DFT results

formula & theory & remark & segregation energy relative to the same defect in bulk RuAl (negative = favourable) [eV] \\
\hline
diffusion of the pair of substitutional Cu and a vacancy on Ru sites along the Σ3 (112)[1-10] symmetric tilt grain boundary in CsCl-type RuAl & r2SCAN & not checked against measurements & -0.29 \\